Computed values

We ran r2SCAN meta-GGA on Sr3Ag2Ga4 (C2/m) and found that its interband ε2 (3 eV) is 4.6 and its interband ε2 (5 eV) is 4.5.

We ran r2SCAN meta-GGA on InPd₁₂Mg₃ (P4/mmm, #123) and found that its elastic constant (C11) is 176 GPa, its elastic constant (C12) is 133 GPa, its elastic constant (C13) is 134 GPa, its elastic constant (C33) is 175 GPa, its elastic constant (C44) is 66.1 GPa and its elastic constant (C66) is 66.7 GPa.